Zr2TiHfO8 (No. 121), +0.75% biaxial strain in the (110) plane | PBE | energy relative to the unstrained cell 0.416 meV/atom | mean in-plane stress, positive in tension 0.957 GPa
AlVO2Se2 (Cmmm) | PET-OMat-S (machine-learned potential) (remark: without LO-TO splitting) | highest zone-center phonon frequency 802 cm-1